First-principles data

Q: What does ωB97M-V//ωB97X-D3(BJ) give for the dissociative attachment process e + PdH2 → H + PdH⁻ in the gas phase (remark: not checked against measurements; a species has a lower, rearranged form)?
A: The thermochemical threshold at 0 K is 0.08 eV.

Q: What does PBEsol give for fluorine hopping between interstitial positions in iridium (Ir) (path: the lowest for long-range travel)?
A: The activation barrier for hopping is 1.28 eV.

Task: estimate the rev-vdW-DF2//r2SCAN+rVV10 result for the reaction Hf(NMe2)4 → C8H23HfN4* + H* (by C-H scission; Hf(NMe2)4 = tetrakis(dimethylamido)hafnium) at a full inhibitor layer of CF3COOH (bound by CF3COOH → C2O2F3* + ½ H2; 6.1 per nm²), less one molecule per cell, on clean Cu(111) surface (lateral cell area: 1.48 nm²) (remark: not checked against measurements).
Answer: apparent barrier (transition state vs. separated reactants) -0.27 eV, activation barrier relative to the adsorbed state 0.53 eV and energy of the adsorbed products relative to the separated reactants -1.26 eV

Task: estimate the r2SCAN+rVV10//rev-vdW-DF2 result for SiBrI2* → SiBrI* + I* on the Si-terminated TaSi2(10-12) surface (remark: the same calculation in rev-vdW-DF2 missed its lab check).
Answer: forward barrier E_a,fwd, referenced to the adsorbed reactant 0.07 eV